Task: estimate the ωB97M-V//ωB97X-D3(BJ) result for gaseous Se(SiMe3)2 (name: bis(trimethylsilyl)selenium) (remark: the ion is at best metastable).
Answer: rms radius of the anion orbital holding the extra electron after geometry relaxation 2.4 angstrom

Task: estimate the ωB97M-V//ωB97X-D3(BJ) result for gaseous As(CF3)3 (name: tris(trifluoromethyl)arsine).
Answer: rms radius of the anion orbital holding the extra electron after geometry relaxation 1.9 angstrom

Q: What does ωB97M-V//ωB97X-D3(BJ) give for gaseous Co(SiH3)(CO)4 (name: tetracarbonyl(silyl)cobalt)?
A: The rms radius of the anion orbital holding the extra electron after geometry relaxation is 2.2 angstrom.

Task: estimate the ωB97M-V//ωB97X-D3(BJ) result for gaseous GaMe2Br (name: bromodimethylgallium).
Answer: rms radius of the anion orbital holding the extra electron after geometry relaxation 2.2 angstrom

Task: estimate the ωB97M-V//ωB97X-D3(BJ) result for gaseous MoCp(NO) (name: (cyclopentadienyl)(nitrosyl)molybdenum).
Answer: rms radius of the anion orbital holding the extra electron after geometry relaxation 2.1 angstrom

Q: What does ωB97M-V//ωB97X-D3(BJ) give for gaseous InMe2(OCH2CF3) (name: dimethyl(2,2,2-trifluoroethoxo)indium)?
A: The rms radius of the anion orbital holding the extra electron after geometry relaxation is 2.2 angstrom.

Task: estimate the ωB97M-V//ωB97X-D3(BJ) result for gaseous P(CF3)3 (name: tris(trifluoromethyl)phosphine).
Answer: rms radius of the anion orbital holding the extra electron after geometry relaxation 1.8 angstrom

Q: What does ωB97M-V//ωB97X-D3(BJ) give for gaseous HfF4(PMe3) (name: tetrafluoro(trimethylphosphine)hafnium) (remark: the ion is at best metastable)?
A: The rms radius of the anion orbital holding the extra electron after geometry relaxation is 2.3 angstrom.

Task: estimate the ωB97M-V//ωB97X-D3(BJ) result for gaseous SiMe2(OiPr) (name: isopropoxodimethylsilicon).
Answer: rms radius of the anion orbital holding the extra electron after geometry relaxation 1.9 angstrom

Q: What does ωB97M-V//ωB97X-D3(BJ) give for gaseous Ru(CO)3(N2) (name: tricarbonyl(dinitrogen)ruthenium)?
A: The rms radius of the anion orbital holding the extra electron after geometry relaxation is 2.2 angstrom.

Q: What does ωB97M-V//ωB97X-D3(BJ) give for gaseous InMe2(OiPr) (name: isopropoxodimethylindium)?
A: The rms radius of the anion orbital holding the extra electron after geometry relaxation is 2.3 angstrom.

Task: estimate the ωB97M-V//ωB97X-D3(BJ) result for gaseous InMeEt (name: ethyl(methyl)indium).
Answer: rms radius of the anion orbital holding the extra electron after geometry relaxation 2.3 angstrom

Q: What does ωB97M-V//ωB97X-D3(BJ) give for gaseous RhH(CO)3 (name: tricarbonylhydridorhodium)?
A: The rms radius of the anion orbital holding the extra electron after geometry relaxation is 2.1 angstrom.

Q: What does ωB97M-V//ωB97X-D3(BJ) give for gaseous Mo(CO)3(PF3) (name: tricarbonyl(trifluorophosphine)molybdenum)?
A: The rms radius of the anion orbital holding the extra electron after geometry relaxation is 2.2 angstrom.

Task: estimate the ωB97M-V//ωB97X-D3(BJ) result for gaseous GaMe2(StBu) (name: (tert-butanethiolato)dimethylgallium).
Answer: rms radius of the anion orbital holding the extra electron after geometry relaxation 2.3 angstrom

Task: estimate the ωB97M-V//ωB97X-D3(BJ) result for gaseous BCl2(NHtBu) (name: (tert-butylamino)dichloroborane) (remark: the ion is at best metastable).
Answer: rms radius of the anion orbital holding the extra electron after geometry relaxation 2.0 angstrom

Task: estimate the ωB97M-V//ωB97X-D3(BJ) result for gaseous InMe2(CH2tBu) (name: dimethyl(neopentyl)indium).
Answer: rms radius of the anion orbital holding the extra electron after geometry relaxation 2.3 angstrom

Task: estimate the ωB97M-V//ωB97X-D3(BJ) result for gaseous AgCl(PH3) (name: chloro(phosphine)silver).
Answer: rms radius of the anion orbital holding the extra electron after geometry relaxation 2.8 angstrom

Q: What does ωB97M-V//ωB97X-D3(BJ) give for gaseous CF2ClI (name: chlorodifluoroiodomethane)?
A: The rms radius of the anion orbital holding the extra electron after geometry relaxation is 2.1 angstrom.

Q: What does ωB97M-V//ωB97X-D3(BJ) give for gaseous AlMe2(NMe2) (name: (dimethylamido)dimethylaluminium) (remark: the ion is at best metastable)?
A: The rms radius of the anion orbital holding the extra electron after geometry relaxation is 2.8 angstrom.

Q: What does ωB97M-V//ωB97X-D3(BJ) give for gaseous SiF2ClBr (name: bromochlorodifluorosilane)?
A: The rms radius of the anion orbital holding the extra electron after geometry relaxation is 2.1 angstrom.

Task: estimate the ωB97M-V//ωB97X-D3(BJ) result for gaseous GaMe2F (name: fluorodimethylgallium).
Answer: rms radius of the anion orbital holding the extra electron after geometry relaxation 2.2 angstrom

Q: What does ωB97M-V//ωB97X-D3(BJ) give for gaseous InMe2(NC4H8) (name: dimethyl(pyrrolidino)indium)?
A: The rms radius of the anion orbital holding the extra electron after geometry relaxation is 2.4 angstrom.

Task: estimate the ωB97M-V//ωB97X-D3(BJ) result for gaseous InHFCl (name: chlorofluorohydridoindium).
Answer: rms radius of the anion orbital holding the extra electron after geometry relaxation 2.0 angstrom

Q: What does ωB97M-V//ωB97X-D3(BJ) give for gaseous InMe2(NEtMe) (name: (ethylmethylamido)dimethylindium)?
A: The rms radius of the anion orbital holding the extra electron after geometry relaxation is 2.4 angstrom.

Task: estimate the ωB97M-V//ωB97X-D3(BJ) result for gaseous IrCp(CO)(PH3) (name: carbonyl(cyclopentadienyl)(phosphine)iridium) (remark: the ion is at best metastable).
Answer: rms radius of the anion orbital holding the extra electron after geometry relaxation 2.4 angstrom

Q: What does ωB97M-V//ωB97X-D3(BJ) give for gaseous AlMe2(SH) (name: dimethyl(sulfanyl)aluminium)?
A: The rms radius of the anion orbital holding the extra electron after geometry relaxation is 2.5 angstrom.